{"formula": "gas-phase dissociative ionization e⁻ + CuCl(C2Me2) → CuCl + MeC≡CMe⁺ + 2 e⁻", "case": "C2Me2: 2-butyne", "xc": "B2GP-PLYP-D3(BJ)//ωB97X-D3(BJ)", "remark": "not checked against measurements", "reaction threshold energy from thermochemistry at 0 K [eV]": 11.24}
{"formula": "gas-phase dissociative ionization e⁻ + IrMeF3 → IrF3 + CH3⁺ + 2 e⁻", "xc": "CCSD(T)//ωB97X-D3(BJ)", "remark": "not checked against measurements; a ground state's spin is unsure", "reaction threshold energy from thermochemistry at 0 K [eV]": 11.92}
{"formula": "electron-impact cracking of CCl2I gas to CCl2⁺ + I + 2e⁻", "xc": "B2GP-PLYP-D3(BJ)//ωB97X-D3(BJ)", "remark": "not checked against measurements", "reaction threshold energy from thermochemistry at 0 K [eV]": 10.73}
{"formula": "electron-impact cracking of PH2Br gas to PH2⁺ + Br + 2e⁻", "xc": "PBE0-D3(BJ)//ωB97X-D3(BJ)", "remark": "not checked against measurements", "reaction threshold energy from thermochemistry at 0 K [eV]": 12.73}
{"formula": "the gas-phase ion-pair formation e⁻ + SiH2F → SiH2⁺ + F⁻ + e⁻", "xc": "PBE0-D3(BJ)//ωB97X-D3(BJ)", "remark": "not checked against measurements", "reaction threshold energy from thermochemistry at 0 K [eV]": 11.13}
{"formula": "gas-phase dissociative electron attachment e⁻ + TaCl4(OMe) → TaCl4⁻ + OCH3", "xc": "r²SCAN-D4//ωB97X-D3(BJ)", "remark": "not checked against measurements; a ground state's spin is unsure", "reaction threshold energy from thermochemistry at 0 K [eV]": 2.32}
{"formula": "the gas-phase dissociative ionization e⁻ + GeI → Ge⁺ + I + 2 e⁻", "xc": "PBE0-D3(BJ)//ωB97X-D3(BJ)", "remark": "not checked against measurements", "reaction threshold energy from thermochemistry at 0 K [eV]": 10.80}
{"formula": "dissociative electron capture by gaseous RuCl2(NH2) to give RuCl(NH2)⁻ and atomic chlorine", "xc": "ωB97M-V//ωB97X-D3(BJ)", "remark": "not checked against measurements", "reaction threshold energy from thermochemistry at 0 K [eV]": 1.13}
{"formula": "electron-induced dipolar dissociation of gaseous ReBr2 into Br⁻ and ReBr⁺", "xc": "B2GP-PLYP-D3(BJ)//ωB97X-D3(BJ)", "remark": "not checked against measurements", "reaction threshold energy from thermochemistry at 0 K [eV]": 8.47}
{"formula": "gas-phase dissociative ionization e⁻ + AlMe(NEtMe) → Al(NEtMe) + CH3⁺ + 2 e⁻", "xc": "ωB97M-V//ωB97X-D3(BJ)", "remark": "not checked against measurements", "reaction threshold energy from thermochemistry at 0 K [eV]": 11.27}
{"formula": "GaClI + Cl⁻ channel of DEA to gaseous GaCl2I", "xc": "CCSD(T)//ωB97X-D3(BJ)", "remark": "not checked against measurements", "reaction threshold energy from thermochemistry at 0 K [eV]": 0.55}
{"formula": "gas-phase dissociative ionization e⁻ + FeCpH → FeH⁺ + Cp + 2 e⁻", "xc": "B2GP-PLYP-D3(BJ)//ωB97X-D3(BJ)", "remark": "not checked against measurements", "reaction threshold energy from thermochemistry at 0 K [eV]": 11.18}